Simulation summary

## hydrogen-terminated silicon (111) with one hydrogen atom on each outermost silicon atom, surface Si atom (bonded to 3 Si, and to O of the adsorbate; level with the adsorbate-free surface's top heavy atom) beside reacted acetylacetone (enol) (turned into C5H9O2 (with H from the slab, on Si)), adsorbed at a surface density of 0.87 × 10¹⁴ per cm²
PBEsol ΔSCF on r2SCAN+rVV10 geometries results
remark: other products may be lower
BE(Si 2p3/2) relative to E_vac of the surface prior to adsorption (single-line experimental calibration): 104.83 eV
silicon 2p3/2 core-electron binding energy shift (ΔCEBE) from the same level in the substrate: 0.71 eV

## pristine CoSi2(111) terminated by a complete Si–Co–Si triple layer, surface Si atom (bonded to 3 Co and 3 Si, and to Cl of the adsorbate; 0.1 Å below the adsorbate-free surface's top heavy atom) beside adsorbed atomic Cl, adsorbed at a surface density of 0.91 × 10¹⁴ per cm²
r2SCAN ΔSCF on r2SCAN+rVV10 geometries results
remark: its lab check passed, but had no case like this
binding energy Eb of the silicon 2p3/2 level with respect to the Fermi energy after calibration to one experimental line: 99.50 eV
silicon 2p3/2 core-electron binding energy shift (ΔCEBE) from the same level in the substrate: 0.12 eV
initial-state contribution to the substrate-referenced silicon 2p3/2 binding-energy shift: 0.22 eV
Si 2p3/2 final-state shift vs. the substrate line: -0.10 eV

## amorphous SiO2 surface with OH at an areal density of 4.1 nm⁻², surface Si atom (bonded to 4 O, and to C of the adsorbate; 1.4 Å below the adsorbate-free surface's top heavy atom) beside intact adsorbed 1,3-dimethylimidazol-2-ylidene, adsorbed at a surface density of 0.69 × 10¹⁴ per cm²
r2SCAN ΔSCF on r2SCAN+rVV10 geometries results
remark: its lab check passed, but had no case like this; one small patch, and a learned potential made the glass; the surface is metastable, as it has a lower form; at best metastable, as a reacted form is lower
BE(Si 2p3/2) relative to E_vac of the surface prior to adsorption (single-line experimental calibration): 108.44 eV
silicon 2p3/2 core-electron binding energy shift (ΔCEBE) from the same level in the substrate: -0.42 eV
initial-state contribution to the substrate-referenced silicon 2p3/2 binding-energy shift: -0.14 eV
Si 2p3/2 final-state shift vs. the substrate line: -0.28 eV

## a-Si3N4 surface at coverages of 4.3 nm⁻² for NH2 and 4.3 nm⁻² for NH, surface Si atom (bonded to 4 N, and to O of the adsorbate; 1.7 Å below the adsorbate-free surface's top heavy atom) beside intact adsorbed Hf(OMe)4, adsorbed at a surface density of 0.86 × 10¹⁴ per cm²
PBEsol ΔSCF on r2SCAN+rVV10 geometries results
remark: its lab check passed, but had no case like this; one small patch, and a learned potential made the glass; the surface is metastable, as it has a lower form
BE(Si 2p3/2) relative to E_vac of the surface prior to adsorption (single-line experimental calibration): 105.48 eV
silicon 2p3/2 core-electron binding energy shift (ΔCEBE) from the same level in the substrate: 0.37 eV